Calculated properties

With LAK on r2SCAN geometries, we obtain for a Zn atom (bonded to 4 O; 2.90 Å from the defect) at interstitial H (charge +1; as a hydroxyl; nearest metals Ga at 2.6 Å, In at 2.6 Å, Zn at 2.6 Å, Zn at 2.9 Å and Ga at 3.2 Å) in non-crystalline InGaZnO4 (remark: such values missed their lab check; a learned potential made the glass; includes a lasting rearrangement of the glass) a ⁶⁷Zn C_Q of 25.9 MHz.